| formula | symmetry | method | result | experiment |
|---|---|---|---|---|
| MnSnVF₆ | P3̄1c, no. 163 | r²SCAN+U shifted to the HSE06 gap | n(0) 1.67; ε∞ 2.79; 589 nm refractive index 1.71; birefringence in the long-wavelength limit 0.010; birefringence Δn at 589 nm 0.012; Abbe value 23 | - |
| K₂CaMgF₆ | P4/mmm, no. 123 | r²SCAN shifted to the HSE06 gap | n(0) 1.41; ε∞ 1.98; 589 nm refractive index 1.41; birefringence in the long-wavelength limit 0.004; birefringence Δn at 589 nm 0.004; Abbe value 110 | - |
| BaPbP2O7 | Pnma | r²SCAN shifted to the HSE06 gap + SOC | n(0) 1.74; ε∞ 3.03; 589 nm refractive index 1.77; birefringence in the long-wavelength limit 0.016; birefringence Δn at 589 nm 0.017; Abbe value 43 | - |
| C8H24Cl4N2Pb | Cmc21 | r²SCAN shifted to the HSE06 gap + SOC | n(0) 1.71; ε∞ 2.91; 589 nm refractive index 1.75; birefringence in the long-wavelength limit 0.039; birefringence Δn at 589 nm 0.056; Abbe value 17 | - |
| CsYSe₃O₈ | P1̄, no. 2 | r²SCAN shifted to the HSE06 gap | n(0) 1.83; ε∞ 3.35; 589 nm refractive index 1.86; birefringence in the long-wavelength limit 0.122; birefringence Δn at 589 nm 0.134; Abbe value 34 | - |
| Na₂Li₂MoO₄ | P1̄, no. 2 | r²SCAN+U shifted to the HSE06 gap | n(0) 1.90; ε∞ 3.62; 589 nm refractive index 1.97; birefringence in the long-wavelength limit 0.203; birefringence Δn at 589 nm 0.250; direct absorption onset at α = 1 μm⁻¹ 2.92 eV | - |
| Fr₄O₅Te | I4, no. 79 | r²SCAN+rVV10 shifted to the HSE06 gap | n(0) 1.84; ε∞ 3.39; 589 nm refractive index 1.88; birefringence in the long-wavelength limit 0.059; birefringence Δn at 589 nm 0.071; Abbe value 31 | - |
| C₉H₁₁N₃S₂ | P1̄, no. 2 | r²SCAN+rVV10 shifted to the HSE06 gap | n(0) 1.94; ε∞ 3.76; 589 nm refractive index 2.06; birefringence in the long-wavelength limit 0.667; birefringence Δn at 589 nm 0.868; direct absorption onset at α = 1 μm⁻¹ 3.25 eV | - |
| LiAgMn₂Cl₆ | R3, no. 146 | r²SCAN+U shifted to the HSE06 gap | n(0) 1.84; ε∞ 3.37; 589 nm refractive index 1.87; birefringence in the long-wavelength limit 0.014; birefringence Δn at 589 nm 0.014; Abbe value 37 | - |
| In2NpBr6 | P21/c | r²SCAN+rVV10 shifted to the HSE06 gap | n(0) 2.14; ε∞ 4.60; 589 nm refractive index 2.39; birefringence in the long-wavelength limit 0.008; birefringence Δn at 589 nm 0.062; direct absorption onset at α = 1 μm⁻¹ 2.08 eV | - |
| K₃Gd(BH₄)₆ | P2₁/c, no. 14 | r²SCAN shifted to the HSE06 gap | n(0) 1.56; ε∞ 2.45; 589 nm refractive index 1.58; birefringence in the long-wavelength limit 0.003; birefringence Δn at 589 nm 0.003; Abbe value 53 | - |
| CaGdCuSe₂S | Cmcm, no. 63 | r²SCAN shifted to the HSE06 gap | n(0) 2.62; ε∞ 6.86; 589 nm refractive index 2.86; birefringence in the long-wavelength limit 0.056; birefringence Δn at 589 nm 0.061; direct absorption onset at α = 1 μm⁻¹ 2.40 eV | - |
| LiAuS | Fddd, no. 70 | r²SCAN shifted to the HSE06 gap + SOC | n(0) 2.57; ε∞ 6.60; 589 nm refractive index 2.82; birefringence in the long-wavelength limit 0.050; birefringence Δn at 589 nm 0.140; direct absorption onset at α = 1 μm⁻¹ 2.16 eV | - |
| K₃SnTe₃ | P2₁/c, no. 14 | r²SCAN+rVV10 shifted to the HSE06 gap | n(0) 2.33; ε∞ 5.44; 589 nm refractive index 3.00; birefringence in the long-wavelength limit 0.093; birefringence Δn at 589 nm 0.857; direct absorption onset at α = 1 μm⁻¹ 2.07 eV | - |
| Rb₂CaH₄ | I4/mmm, no. 139 | r²SCAN shifted to the HSE06 gap | n(0) 1.64; ε∞ 2.70; 589 nm refractive index 1.68; birefringence in the long-wavelength limit 0.002; birefringence Δn at 589 nm 0.004; Abbe value 21 | - |
| Cs₂Li₂GeS₄ | P1̄, no. 2 | r²SCAN+rVV10 shifted to the HSE06 gap | n(0) 1.98; ε∞ 3.92; 589 nm refractive index 2.04; birefringence in the long-wavelength limit 0.032; birefringence Δn at 589 nm 0.037; Abbe value 22 | - |
| cobaltaustinite (CaCo(AsO₄)(OH)) | - | r²SCAN+U shifted to the HSE06 gap | n(0) 1.80; ε∞ 3.23; 589 nm refractive index 1.82; birefringence in the long-wavelength limit 0.027; birefringence Δn at 589 nm 0.030; Abbe value 45 | refractive index = 1.777 (cobaltaustinite, at 589 nm, least principal value) |
| Rb₃Ca₂PbBr₉ | P3̄m1, no. 164 | r²SCAN+rVV10 shifted to the HSE06 gap | n(0) 1.78; ε∞ 3.16; 589 nm refractive index 1.82; birefringence in the long-wavelength limit 0.002; birefringence Δn at 589 nm 0.002; Abbe value 25 | - |
| GeO (germanium monoxide) | Imm2, no. 44 | r²SCAN+rVV10 shifted to the HSE06 gap | n(0) 2.02; ε∞ 4.07; 589 nm refractive index 2.11; birefringence in the long-wavelength limit 0.275; birefringence Δn at 589 nm 0.340; Abbe value 14 | GeO (amorphous): refractive index = 1.78 |
| Na₃Sr₂PaS₆ | C2/m, no. 12 | r²SCAN+rVV10 shifted to the HSE06 gap | n(0) 2.13; ε∞ 4.52; 589 nm refractive index 2.22; birefringence in the long-wavelength limit 0.053; birefringence Δn at 589 nm 0.059; Abbe value 15 | - |
| NaGa2Br3 | I4/mmm | r²SCAN+rVV10 shifted to the HSE06 gap | n(0) 2.27; ε∞ 5.18; 589 nm refractive index 2.49; birefringence in the long-wavelength limit 0.133; birefringence Δn at 589 nm 0.222; direct absorption onset at α = 1 μm⁻¹ 2.39 eV | - |
| Sr₂BiGaS₅ | Cmc2₁, no. 36 | r²SCAN+rVV10 shifted to the HSE06 gap | n(0) 2.53; ε∞ 6.41; 589 nm refractive index 2.71; birefringence in the long-wavelength limit 0.069; birefringence Δn at 589 nm 0.082; direct absorption onset at α = 1 μm⁻¹ 2.73 eV | - |
| FePtSbO₆ | P3̄1c, no. 163 | r²SCAN+U shifted to the HSE06 gap | n(0) 2.38; ε∞ 5.66; 589 nm refractive index 2.53; birefringence in the long-wavelength limit 0.146; birefringence Δn at 589 nm 0.153; direct absorption onset at α = 1 μm⁻¹ 2.77 eV | - |
| BaCu3InS4 | Ama2 | r²SCAN shifted to the HSE06 gap | n(0) 2.56; ε∞ 6.54; 589 nm refractive index 2.84; birefringence in the long-wavelength limit 0.015; birefringence Δn at 589 nm 0.141; direct absorption onset at α = 1 μm⁻¹ 2.14 eV | - |